| Compound | Space group | System | experiment | Functional | Remark | Work function [eV] |
|---|---|---|---|---|---|---|
| TiMoC | No. 156 | (11-20) facet, 7.5 Å thick film | - | DFT (PBEsol) | - | 3.60 |
| W$_3$Ge$_2$Si$_4$ | No. 42 | (010) facet, 6.9 Å thick film | - | DFT (PBE) | - | 4.34 |
| Fe$_3$CoPdNi | No. 38 | (010) facet, 7.1 Å thick film | - | r²SCAN+rVV10 | - | 4.67 |
| hexagonal GeSb$_2$Te$_4$ | No. 166 | (10-11) facet, 7.5 Å thick film | - | DFT (PBEsol) | - | 4.94 |
| Ta$_2$VC$_3$ | No. 71 | (001) facet, 18.5 Å thick film | - | r2SCAN meta-GGA | - | 4.00 |
| VNi$_2$ | - | slab cut parallel to the (001) plane, thickness ≈ 8 Å, Pt substituted for the outermost Ni | - | DFT (PBEsol) | - | 5.24 |
| SnSi2CGe2 | Imm2 | (100) surface, 5.6 Å film | - | DFT-LDA | - | 4.99 |
| ordered SnSSe$_{0.5}$Te$_{0.5}$ | No. 8 | freestanding sheet, thickness of 2 layers | - | rVV10 | doubtful | 5.82 |
| MnP-type PtSi | - | (010) facet, 3.6 Å thick film | PtSi (Pnma): work function 5.4 eV (approximate mid-value of reported values) | PBE+rVV10L | - | 5.09 |
| TiO | No. 187 | (11-20) facet, 7.0 Å thick film | TiO (phase not stated): work function 4.7 eV (photoemission spectroscopy) | DFT-LDA | - | 3.44 |
| YSc$_4$N$_5$ | No. 12 | (100) facet, 4.7 Å thick film | - | DFT (PBE) | - | 3.78 |
| NbSeTe | No. 186 | freestanding sheet, thickness of 3 layers | - | PBE+D3(BJ) | doubtful | 5.24 |